Simulation summary

Formula	Space group	System	Functional	Remark	Result
decomposition of chemisorbed or physisorbed HfH(NH)Cl to surface-bound Hf(NH)Cl and H on Hf/N-terminated HfN(100)	-	-	harmonic transition-state theory on optB88-vdW//rev-vdW-DF2	the same calculation in rev-vdW-DF2 missed its lab check on barriers	log10 of the rate constant of the forward reaction in s⁻¹ at 200 °C 4.4; log10 of the rate constant of the forward reaction in s⁻¹ at 300 °C 6.0; log10 of the rate constant of the forward reaction in s⁻¹ at 400 °C 7.1; common logarithm of the rate constant of the back reaction in s⁻¹ per site, at 300 °C and unit coverages 8.9
SiO2	-	recoiling Si atom, α-quartz structure, bonded to 4 O, 180-atom cell at 0 K, kicked about 3° off [0001], 42° from pointing at a bonded neighbour, on a line that passes 0.9 Å from the O atom 4.3 Å ahead, one trajectory after a recoil of 46.9 eV	HSE06 on r2SCAN geometries	not checked against measurements	total formation energy of the relaxed residual defects 18.04 eV
Si0.5Ge0.5(100)-(2×1), with one Cl on each dimer atom	-	C atom (in C2H4; bonded to 2 H and C, and to Si of the surface) of reacted C2H4 (inserted into a surface Ge-Si bond), coverage 0.82 per nm²	PBEsol ΔSCF on r2SCAN+rVV10 geometries	not checked against measurements; one random arrangement of the alloy; other products may be lower	C 1s binding energy shift relative to C bonded to 2 H and C in gas-phase C₂H₄ -1.27 eV
P-3m1 HfS₂ doped with 3.1×10^20 cm^-3 Re on Hf sites (2.08% substitution)	-	neutral dopants periodically arranged in the layered bulk, cell fixed to the undoped r2SCAN+rVV10 one, spin-orbit interaction omitted	TASK on r2SCAN+rVV10 geometries	not checked against measurements; one dopant per cell can't show mixed charge states	free-carrier-to-dopant ratio n_free/N_dop (carriers in host bands) 0.00
1T-HfS₂	-	Mnᵢ center	DD-RSH-CAM	this charge state isn't settled	d_min(Mn–S), q = +2 2.56 Å
monoclinic ZrO₂	-	Ni_Zr center, charge +1, spin 1/2, about C1 symmetry, nucleus: Ni with 6 O at 1.84 to 2.05 Å, part of the defect, 1.93 Å from the atom with the most spin	PBEsol on HSE06 geometries	transition-metal guests' couplings missed their lab check; a lower, rearranged state exists; the orbital term is left out, and may be large	⁶¹Ni anisotropic hyperfine coupling (A_∥ − A_iso)/2 -3.43 MHz
the gas-phase dissociative electron attachment e⁻ + Sc(iPr)Cl2 → ScCl2⁻ + iPr	-	-	ωB97M-V//ωB97X-D3(BJ)	not checked against measurements	thermochemical threshold at 0 K 1.08 eV
β-Si₃N₄	P6₃/m, No. 176	Ge_Si–C_Si complex, energetically preferred configuration in each charge state	hybrid DFT (HSE06)	not checked against measurements	lowest eigenvalue of the elastic dipole tensor in charge state -2, with the Fermi level at the VBM (positive for lattice expansion) -1.7 eV; elastic dipole P_mid (intermediate eigenvalue, positive for outward expansion of the crystal), charge -2, E_F = VBM -0.4 eV; P_1 in the -2 charge state for E_F = E_v (elastic dipole principal values ordered P_1 ≥ P_2 ≥ P_3, positive for dilatation of the crystal) 14.7 eV
SiH₄* dissociation into SiH₃* and H* on Si-terminated NbSi₂(101̄2) with 16.9 preadsorbed Nb atoms per nm²	-	cell cross-section 1.53 nm^2	harmonic transition-state theory on RPBE//rev-vdW-DF2	the surface itself rearranges; the layer rearranges into a lower form than its reference; an adsorbed state may be short-lived; counts from the reactant's rearranged layer; the layer is metastable	common logarithm of the rate constant of the back reaction in s⁻¹ per site, at 300 °C and unit coverages 7.3
Hf1 O4 Zr1	Pc, No. 7	Si_Hf–N_O complex, polar orthorhombic phase, Hf and Zr in alternate (001) planes, charge +2, spin 1/2, on the O site with 2 Hf and 2 Zr at a mean 2.19 Å, about C1 symmetry, nucleus: Si with 3 O at 1.64 to 1.66 Å and 1 N at 1.81 Å, part of the defect, 1.81 Å from the atom with the most spin	PBEsol on HSE06 geometries	-	net spin within the atom's Voronoi cell 0.001 electrons
[Fe(C₄H₅O₆)(H₂O)₄]⁺ dissolved in water	-	octahedral, quintet, ligand bound by 1 alcohol OH and 1 carboxyl O, protonated at alcohol O, carboxyl O and coordinated alcohol O; ligand, in any protonation state: L-tartrate	B3LYP-D4/C-PCM with no outer waters	-	O–H bond length for the most positively charged H 0.971 Å; ZPVE 528.6 kJ/mol; ligancy of Fe 6
reaction Me-amd* → CH3NC(CH3)NCH2* + H* on Ru(10-15) precovered with 23.6 B per nm²	-	1.35 nm² cell, Me-amd: N,N'-dimethylacetamidinate	rev-vdW-DF2	the barrier may be far too high, as the path may not begin at the reactant's lowest pose; the surface itself rearranges; the search may have missed a lower arrangement of the layer; the barrier may be too low, as DFT didn't follow the whole path	carbon-hydrogen distance in the activated complex (bond being broken) 1.68 Å; magnitude of the TS imaginary frequency with the slab atoms held fixed 590 1/cm; net QTAIM charge on the adsorbate in the transition state -0.58 e; zero-point energy contribution to the forward activation barrier -0.16 eV
4H-SiC	-	Fᵢ–P_Si complex, 4H polytype, charge +1, spin 1/2, on the quasi-cubic site of Si, about C1 symmetry, nucleus: C with 4 Si at 1.87 to 1.89 Å, 2.68 Å from the atom with the most spin	r2SCAN on HSE06 geometries	this charge is never the stable one	net spin within the atom's Voronoi cell 0.060 electrons
AlN(101̄0) (bare)	-	band of the Al-N stretch of N bonded to Al and two C (one mode per cell) at the reacting site after the step Hf(NMe2)4 → Hf(NMe2)3* + NMe2*, supercell cross-section 0.9 nm²	HSE06-D3(BJ)	the product may have lower forms	mean bond length ⟨r⟩ of the stretching bonds 1.878 Å
gaseous FeF(CO)4	-	name: tetracarbonylfluoroiron	binary-encounter-Bethe (BEB) theory on Hartree-Fock orbitals with an ωB97M-V threshold	not checked against measurements; its ionization threshold is unsure	total electron-impact ionization cross section Q_ion(10 eV) 0.209 Å²; total electron-impact ionization cross section Q_ion(12 eV) 0.430 Å²; total electron-impact ionization cross section Q_ion(15 eV) 0.792 Å²; total electron-impact ionization cross section Q_ion(20 eV) 2.20 Å²
Si(100)-(2×1) slab with one OH at the same end of every dimer in a row and one H at the opposite end	-	O atom (in C4H12O4Ti; bonded to C and Ti; one of 2 alike) of reacted Ti(OMe)4 (turned into C4H13O5Ti (with OH from the slab, on Si)), areal coverage of 0.85 per square nanometer	r2SCAN ΔSCF on r2SCAN+rVV10 geometries	not checked against measurements; the surface is metastable, as it has a lower form; other products may be lower	core-level O 1s binding-energy shift (relative to O bonded to C and Ti in gaseous Ti(OMe)4) -0.67 eV; initial-state part of the O 1s shift (relative to O bonded to C and Ti in gaseous Ti(OMe)4) 0.53 eV; final-state (screening) part of the O 1s shift (relative to O bonded to C and Ti in gaseous Ti(OMe)4) -1.20 eV